Simulation summary

| Compound | Space group | System | Method | Remark | Result |
|---|---|---|---|---|---|
| trigonal Cs2RbNa15As6 (cesium rubidium sodium arsenide) | P31m | - | M11 | - | median photon energy hν for optical transitions 7.716 eV |
| RhCu2Al3 | P-3m1 | (11-20) surface, 4.2 Å film | PET-OMat-S (machine-learned potential) | - | γ_surf 1.3 J/m² |
| L12 Pt3Sn | - | Ru atom occupying a Sn lattice site (Ru_Sn), 1 out of 8 | v2-sregTM | - | mean density of states in a window of roughly ±0.4 eV centred on EF 0.660 states/eV per atom; spin polarisation near the Fermi level -0.27 %; maximum atom-resolved spin moment 0.520 Bohr magnetons |
| Mn2CoAl | F-43m | Sb substituting for Co, 1 in 8 | r2SCAN | doubtful: the run may have ended in a false, metastable or unconverged electronic or spin state | energy of substitution 1.9 eV |
| Mg7Sc | I4/mmm | neutral Sc vacancy, 72-atom cell | r2SCAN | - | mean density of states in a window of roughly ±0.4 eV centred on EF 0.517 states/eV per atom |
| MgPd4Sb | C2/m | neutral Pd vacancy (next to 3 Mg, 7 Pd and 2 Sb), 36-atom cell, from the pure elements | TM | doubtful: it includes the strain energy of another functional's geometry | formation energy 1.1 eV |
| LaAuAs (lanthanum gold arsenide) | - | (11-20) surface slab, thickness t ≈ 9 Å (ordered-cell indices), Ag substitution at the outermost Au sites | PBEsol | - | ⟨dNN⟩ 2.732 Å; geometric thickness (center to center of the outermost atoms) 7.184 Å; substituent–host NN distance in the slab 2.632 Å |
| rhombohedral Mo6Ni7 intermetallic | R-3m | (10-11) slab, 12.1 Å thick layer | r2SCAN | - | workfunction 4.5 eV |
| tetragonal NbVCu2Ge4 (niobium vanadium copper germanide) | P4mm | neutral H interstitial (H_i), 32-atom simulation cell, with respect to the elemental phases | HSE06 | doubtful: it includes the strain energy of another functional's geometry | formation energy 0.7 eV |
| cubic AuAgSb (gold silver antimonide) | F-43m | (110) slab, 18.2 Å thick layer | optB88-vdW | - | workfunction 4.9 eV |
| orthorhombic Cs3ReO4 (cesium rhenium oxide) | Imm2 | - | WC | doubtful: it includes the strain energy of another functional's geometry | ΔHf -1.8 eV/atom |
| BaRh2Zn2 | I4/mmm | neutral Ba vacancy, 25-atom cell | HSE06 | - | mean density of states in a window of roughly ±0.4 eV centred on EF 0.333 states/eV per atom |
| rhombohedral AuInSn2 intermetallic | R3m | (11-20) slab, 6.5 Å thick layer | r2SCAN | - | ⟨dNN⟩ 2.818 Å; distance between the top and bottom atomic planes of the slab 5.234 Å; smallest interatomic separation 2.766 Å |
| monoclinic IrBiSe (iridium bismuth selenide) | P21/c | - | PET-MAD-S 1.6 (machine-learned potential) | - | lowest ω_opt(Γ) (< 0 if imaginary) 73.78 cm^-1 |
| Hf2Ge | I4/mcm | Nb substituting for Hf, 1 in 16 | PBEsol | - | energy of substitution 0.3 eV |
| InAl5P4Sb2 | P3m1 | neutral Al vacancy (site 1 of 5), 48-atom cell, from the pure elements | PBEsol | - | formation energy 3.2 eV |
| trigonal Cs2LiCrI6 (cesium lithium chromium iodide) | P-3m1 | neutral vacancy on the Cs sublattice (V_Cs), 30-atom simulation cell, with respect to the elemental phases | r2SCAN | - | formation energy 4.6 eV |
| rhombohedral RbMg4Sb3 (rubidium magnesium antimonide) | R-3m | neutral vacancy on the Mg sublattice (V_Mg) (3-fold site), 32 atoms per supercell | r2SCAN | - | average displacement of first-nearest-neighbor atoms away from the defect site 0.058 Å; largest host-atom relaxation distance 0.124 Å |
| monoclinic MoWSb3 (molybdenum tungsten antimonide) | Cm | - | SCAN | doubtful: it includes the strain energy of another functional's geometry | ΔHf 0.2 eV/atom |
| monoclinic CaVO2 (calcium vanadium oxide) | C2/m | Nb atom occupying a vanadium lattice site (Nb_V), 1 out of 8 | BLYP | doubtful: the moment doesn't fit the electron count, so bands are partly filled on this k-mesh | calculated HOMO-LUMO energy gap ΔEHL 0.000 eV |
| Hf2Co3Al | P63/mmc | - | r2SCAN | - | atomic volume 14 Å3/atom |
| (110) tetragonal Hf4CN3 surface | P4/mmm | 11.3 Å thick layer | r2SCAN+D3(BJ)+SOC | - | workfunction 2.3 eV |
| trigonal CaMgCu2P2 (calcium magnesium copper phosphide) | P-3m1 | (11-20) slab, 3.9 Å thick layer | PBEsol | - | CBM depth below vacuum 3.7 eV |
| Zr2InN (zirconium indium nitride) | - | (11-20) surface slab, thickness t ≈ 10 Å (ordered-cell indices), Ga substitution at the outermost In sites | HSE06 | - | mean density of states in a window of roughly ±0.2 eV centred on EF 0.349 states/eV per atom |
| VMo2C2 | R-3m | (11-20) surface, 10.3 Å film | r2SCAN | - | workfunction 4.1 eV |
| monoclinic MnFeIr4Ga8 intermetallic | C2/m | - | r2SCAN | - | mean density of states in a window of roughly ±0.4 eV centred on EF 0.319 states/eV per atom; spin polarisation near the Fermi level -31.10 %; isotropic shear modulus μ (Hill approximation) 50.70 GPa; Hill Young's modulus EH 138.2 GPa; maximum phonon frequency at Γ (simulation cell) 265.1 cm^-1; maximum atom-resolved spin moment 3.721 Bohr magnetons |
| tetragonal MnIrPt2 intermetallic | P4/mmm | neutral antisite Mn on the Ir sublattice (Mn_Ir), 32 atoms per supercell | HSE06 | doubtful: the run may have ended in a false, metastable or unconverged electronic or spin state | total magnetic moment per cell 5.058 Bohr magnetons |
| cubic Y4ZnSe3 (yttrium zinc selenide) | Pm-3m | neutral interstitial Se (Se_i), 32-atom simulation cell, with respect to the elemental phases | r2SCAN | doubtful: the k-mesh, or the interpolation on it, may be too coarse | formation energy 0.2 eV |
| rhombohedral MoWO3 (molybdenum tungsten oxide) | R3c | - | HSE06 | doubtful: it includes the strain energy of another functional's geometry | Mo2O3–W2O3 mixing energy (R-3c endmembers as reference) -14.85 meV/atom |
| orthorhombic YAgTeS | Cmm2 | - | r2SCAN | - | effective mass of electrons 0.35 m_e |
| Sc4BBr3Cl2 | C2/m | - | PBEsol | - | atomic volume 22 Å3/atom |
| orthorhombic SnSi5 (tin silicide) | Cmc21 | Ga atom occupying a Si lattice site (Ga_Si) (site 2 of 5), 1 out of 30 | LDA | doubtful: it includes the strain energy of another functional's geometry | energy of substitution 0.1 eV |